## amorphous SiO₂ bearing 4.1 silicon-bound CH₃ groups per square nanometer, surface O atom (bonded to 2 Si, and to Zr of the adsorbate; 1.5 Å below the adsorbate-free surface's top heavy atom; one of 2 alike) beside intact adsorbed ZrCl4, surface concentration Γ = 0.69 nm⁻²
r²SCAN on r²SCAN+rVV10 geometries results
remark: one small patch, and a learned potential made the glass; at best metastable, as a reacted form is lower
ground-state Bader charge of O: -1.61 e
final-state Bader charge of O, including the core-hole charge: -0.93 e
spread of the O 1s initial-state shifts across like atoms (highest minus lowest): 0.31 eV

## (-111)-oriented monoclinic HfO₂ after surface hydroxylation (2.3 × 10¹⁴ terminal and 2.3 × 10¹⁴ bridging OH groups/cm²), surface O atom (bonded to 3 Hf, and to Si of the adsorbate; 1.0 Å below the adsorbate-free surface's top heavy atom) beside intact adsorbed SiH2(NHtBu)2, surface concentration Γ = 0.76 nm⁻²
r²SCAN on r²SCAN+rVV10 geometries results
ground-state Bader charge of O: -1.51 e
final-state Bader charge of O, including the core-hole charge: -0.91 e

## InGaZnO4 (space group P2/m), Hf on In's site next to Li on Zn's site, Ga and Zn ordered in rows, charge 0, on the In site with 6 O at 2.17 to 2.23 Å
r2SCAN meta-GGA results
Q_O (Bader, single atom at r = 1.2 Å from the defect centre): -1.30 e
Q_O (Bader, single atom at r = 1.4 Å from the defect centre): -1.33 e
mean Bader charge on 2 O atoms at 2.7 Å from the defect centre: -1.31 e
Q_Zn (Bader, single atom at r = 2.8 Å from the defect centre): 1.33 e
Q_Ga (Bader, single atom at r = 2.9 Å from the defect centre): 1.93 e
mean Bader charge on 3 O atoms at 3.0 Å from the defect centre: -1.32 e

## hydroxyl-covered (0001) face of alpha-Al₂O₃ bearing 15.3 bridged OH groups per square nanometre, surface O atom (bonded to 2 Al, and to Mg of the adsorbate; level with the adsorbate-free surface's top heavy atom) beside the adsorbed product of the step O-H* + MgCp2 → O-Mg(C5H5)* + CpH, surface concentration Γ = 0.73 nm⁻²
r²SCAN on r²SCAN+rVV10 geometries results
remark: the product may have lower forms
ground-state Bader charge of O: -1.63 e
final-state Bader charge of O, including the core-hole charge: -0.91 e